Simulation summary

Calculations on an In-for-Hf substitution (InHf) in baddeleyite-type HfO₂ (spin-polarized, total moment 1 μB at charge state 0 and 0 μB at charge state -1) with HSE06 (remark: the same atoms are lower as another defect; such values missed their lab check) yield an effective phonon energy (charge 0, along the 0/-1 configuration coordinate) of 28 meV, a relaxation energy (charge -1, from the geometry of charge 0) of 1.49 eV, a Huang Rhys factor (charge -1, from the geometry of charge 0) of 41, an effective phonon energy (charge -1, along the 0/-1 configuration coordinate) of 32 meV and an emission width at 0 K (electron capture at charge 0) of 0.62 eV.